[LDA] GeVCSn (space group #156): net magnetic moment = 0.14 μB/atom
[GW (G0W0 from PBE)] CuPt-ordered Ga2PAs, +1.5% uniaxial strain along [11-20]: calculated smallest direct gap = 1.413 eV; vs measured: GaP0.5As0.5 (alloy, F-43m): smallest direct gap 2.04 eV (polycrystal, 1e+17 carriers per cm³, 300 K, electroreflectance)
[PBE] V3Co4NiSi4 (space group #6): density of states within about 0.4 eV of the Fermi level = 0.939 states/eV per atom, spin polarisation near the Fermi level = 4.92 %, largest spin moment on one atom = 0.762 μB
[PBE] indium monosulfide (InS), atomically thin sheet: mean in-plane Young's modulus of the sheet = 52.95 N/m
[PBE] PdNi3Pt2Si2 (space group Pm): density of states within about 0.2 eV of the Fermi level = 0.498 states/eV per atom
[r²SCAN] Hg3Zn5S8 (space group #6), +2% uniaxial strain along [010]: calculated band gap = 1.22 eV
[MACE-MPA-0+D3(BJ) (machine-learned potential)] Y2InGaO6 (space group #146): shear modulus (Hill average) = 59.71 GPa, Young's modulus (Hill average) = 158.7 GPa, elastic constant C11 = 262.3 GPa, elastic constant C12 = 132.6 GPa, elastic constant C13 = 109.0 GPa, elastic constant C33 = 191.5 GPa
[PBE] Pt2Ru3 (space group I4/mmm), -0.8% biaxial strain in the (001) plane: density of states within about 0.2 eV of the Fermi level = 1.126 states/eV per atom, energy relative to the unstrained cell = 2.814 meV/atom, mean in-plane stress, positive in tension = -3.929 GPa
[SevenNet-0 (machine-learned potential)] YAgOSe (space group #160): lowest optical phonon at the zone centre (negative if imaginary) = 86.18 cm⁻¹
[PBE] MnCoPtNi5 (space group #47): net magnetic moment = 1.06 μB/atom
[PET-MAD-S 1.6 (machine-learned potential)] NbSi2C3 (space group #156) (remark: without LO-TO splitting): highest zone-center phonon frequency = 856 cm-1
[PBEsol] In2MnSnTe4 (space group #121): lattice constant a = 8.275 Å, lattice constant c = 6.803 Å, density = 6.515 g/cm³, mean distance to the nearest neighbour = 2.894 Å, shortest distance from Mn to its first shell of neighbours = 2.708 Å, longest distance from Mn to its first shell of neighbours = 2.708 Å
[PBE] Ge4SnS3Te2 (space group I4mm): formation energy = -0.13 eV/atom
[GW (G0W0 from PBE)] beta-MgCl2 (space group P-3m1): calculated band gap = 8.17 eV; vs measured: MgCl2 (R-3m): band gap 9.2 eV
[r²SCAN] FeB-type titanium monosilicide: density of states within about 0.2 eV of the Fermi level = 0.274 states/eV per atom
[optB88-vdW] VZrS2Te2 (space group #187), on the lattice of WZrS2Te2: density of states within about 0.2 eV of the Fermi level = 0.856 states/eV per atom, spin polarisation near the Fermi level = -28.94 %, largest spin moment on one atom = 0.860 μB